{"compound": "tetragonal LaPt2AuSi", "space_group": "P4/nmm", "method": "r2SCAN meta-GGA", "volume per atom [Å³ per atom]": 19}
{"compound": "cubic TiTaNb2", "space_group": "F-43m", "method": "r2SCAN meta-GGA", "volume per atom [Å³ per atom]": 18}